First-principles data

Within MACE-MPA-0 (machine-learned potential), Pt$_{4}$CuAl$_{5}$ (P4/mmm) is found to have a lowest q = 0 optical phonon frequency ν$_{opt}$ (minus sign if imaginary) of 49.71 1/cm.
Within SevenNet-l3i5+D3(BJ) (machine-learned potential), C4H12F2CuN20 (P4nc) is found to have a lowest q = 0 optical phonon frequency ν$_{opt}$ (minus sign if imaginary) of -31.23 1/cm.
Sc4Ag2ZnAl (R-3m) was studied in DFT-LDA, where its DOS within ~0.2 eV of E$_{F}$ equals 0.981 states/eV per atom.
LuPt7 (Fm-3m) was studied in r2SCAN+rVV10, where its calculated band-gap energy equals 0.00 eV.
Pb4SSe2Te (I-42m) was studied in r2SCAN meta-GGA (remark: doubtful), where its ΔE$_{f}$ equals -0.39 eV/atom.
Within DFT (PBEsol), Li$_{2}$PtH$_{6}$ (Fm$\bar{3}$m) is found to have a mean atomic volume of 8.0 Å³ per atom.
LuCuO$_{2}$ (P6$_{3}$/mmc) was studied in BEEF-vdW, where its shear modulus (VRH average) equals 38.10 GPa, its Young's modulus E in the Hill approximation equals 103.0 GPa, its single-crystal elastic constant C11 equals 178.7 GPa, its single-crystal elastic constant C12 equals 55.84 GPa and its single-crystal elastic constant C13 equals 82.92 GPa.
Within LAK, AlB2-type CrB$_{2}$ (-0.5% uniaxial strain along [0001]) is found to have a magnetic moment per atom of 0.00 Bohr magnetons per atom.
Within DFT (PBEsol), MnPd$_{2}$In (I4/mmm) is found to have a calculated band-gap energy of 0.00 eV.
Within TM, MgFe2B2 (I4/mmm) (remark: not the ground state) is found to have a DOS within ~0.2 eV of E$_{F}$ of 0.373 states/eV per atom, a spin polarization near the Fermi level of -16.70 % and a largest local magnetic moment (spin contribution) of 1.359 μ_B.
Within r2SCAN+D3(BJ)-ATM, C$_{18}$H$_{4}$Cl$_{4}$As$_{4}$S$_{4}$ (P$\bar{1}$) (at 1 GPa) is found to have a mean atomic volume of 15.0 Å³ per atom.
AlB$_{3}$N$_{4}$ (Cm) was studied in GFN1-xTB (tight binding) (remark: doubtful: it relaxed to a cell whose proportions differ from the given one's by over 8%), where its m$_{h}$* (harmonic average over directions) equals 1.182 m_e, its shear modulus (VRH average) equals 60.95 GPa, its Young's modulus E in the Hill approximation equals 158.5 GPa, its ν$_{H}$ equals 0.300 and its aggregate compressional wave velocity V$_{P}$ equals 9.157 km/s.
Within M11-L, CdSc$_{2}$HfO$_{6}$ (P$\bar{6}$m2) is found to have a reflectance at 589 nm of 12.40 %, a refractive index n (λ = 589 nm) of 2.086, an Im(ñ) at 589 nm of 0.038, a refractive index n (λ = 193 nm) of 2.131 and an Im(ñ) at 193 nm of 1.058.
Within GFN1-xTB (tight binding), ordered Si$_{0.3}$Ge$_{0.7}$ (I$\bar{4}$m2) (+0.8% uniaxial strain along [100]) (remark: doubtful: the gap is so narrow that the bands may be crossed or inverted) is found to have a calculated band-gap energy of 0.13 eV.
TaW$_{3}$Se$_{5}$Te$_{3}$ (P3m1) was studied in rVV10, where its DOS within ~0.4 eV of E$_{F}$ equals 0.517 states/eV per atom, its shear modulus (VRH average) equals 21.25 GPa, its Young's modulus E in the Hill approximation equals 54.55 GPa, its single-crystal elastic constant C11 equals 116.0 GPa, its single-crystal elastic constant C12 equals 8.73 GPa and its single-crystal elastic constant C13 equals 26.39 GPa.
Within PBEsol+D3(BJ)-ATM, Cd$_{6}$S$_{2}$Se$_{3}$Te (Cm) (remark: doubtful: it includes the strain energy of another functional's geometry) is found to have a ΔE$_{f}$ of -0.49 eV/atom.
Hf5Au (C2/m) was studied in SG4 (remark: doubtful: it includes the strain energy of another functional's geometry), where its ΔE$_{f}$ equals -0.14 eV/atom.
CoNiSi (Pnma) (at 20 GPa) was studied in MACE-MPA-0 (machine-learned potential), where its mean atomic volume equals 9.9 Å³ per atom.
Within r2SCAN+D3(BJ), CH$_{7}$Ga$_{3}$O (P$\bar{1}$) (-1.2% biaxial strain in the (010) plane) is found to have a calculated E$_{g}$ (direct) of 3.036 eV.
TaNbVN3 (P3m1) was studied in r2SCAN meta-GGA, where its a equals 2.891 angstrom, its c-axis length equals 8.406 angstrom, its crystallographic density D$_{x}$ equals 10.01 g cm⁻³, its mean nearest-neighbour distance equals 2.162 angstrom, its shortest N nearest-neighbour distance equals 2.112 angstrom and its distance from nitrogen to the furthest atom in its first coordination sphere equals 2.219 angstrom.
BaNb5O8 (P4/m) (+1.5% biaxial strain in the (001) plane) was studied in DFT (PBEsol), where its mean atomic volume equals 13.0 Å³ per atom.
MgScAg$_{2}$ (P4/mmm) was studied in SG4, where its ΔE$_{f}$ equals -0.26 eV/atom.
Within LDA+U, C$_{10}$H$_{6}$Cl$_{2}$AuI$_{4}$N$_{2}$ (P$\bar{1}$) is found to have a DOS within ~0.4 eV of E$_{F}$ of 0.112 states/eV per atom.
Within rMS-RPBEl, CoNiCu$_{3}$ (Imm2) is found to have a magnetic moment per atom of 0.45 Bohr magnetons per atom.
Within r2SCAN meta-GGA, Cd2LaNi (Cmcm) is found to have a DOS within ~0.2 eV of E$_{F}$ of 0.459 states/eV per atom.
B19 WIr was studied in HSE06 hybrid DFT, where its DOS within ~0.2 eV of E$_{F}$ equals 0.483 states/eV per atom and its mean Fermi velocity ⟨v$_{F}$⟩ equals 6.517 10⁵ m/s.
LiPd$_{2}$Sb (Fm$\bar{3}$m) was studied in r2SCAN meta-GGA, where its DOS within ~0.2 eV of E$_{F}$ equals 0.380 states/eV per atom and its mean Fermi velocity ⟨v$_{F}$⟩ equals 8.641 10⁵ m/s.
Co$_{3}$PtCu$_{2}$ (Amm2) was studied in DFT-LDA, where its calculated band-gap energy equals 0.00 eV.
Within TASK, Mn$_{3}$FePt$_{4}$ (P4/mmm) (on the lattice of Mn3FeCo4) is found to have a magnetic moment per atom of 2.11 Bohr magnetons per atom.
Within DFT (PBEsol), MgZrPd$_{2}$ (P4/mmm) is found to have a DOS within ~0.4 eV of E$_{F}$ of 0.762 states/eV per atom.
Within HSE06 hybrid DFT, YAlO$_{3}$ (Pnma) (+1% biaxial strain in the (001) plane, other dimensions held) is found to have a calculated E$_{g}$ (direct) of 7.490 eV, a total energy per atom referenced to zero strain of 2.681 meV atom⁻¹ and an average in-plane stress (tensile positive) of 4.562 GPa.
Cs$_{6}$AgAuSe$_{2}$ (P$\bar{6}$m2) was studied in r2SCAN meta-GGA, where its mean atomic volume equals 57.0 Å³ per atom.